Calculated properties

Formula; Symmetry; Method; Density [g/cm³]; Mean distance to the nearest neighbour [Å]; Lattice constant a [Å]; Lattice constant b [Å]; Lattice constant c [Å]; Β of the conventional cell [°]
Cd3PFI2; Pm; GGA-PBEsol; 4.801; 2.505; 6.682; 4.254; 7.945; 101.0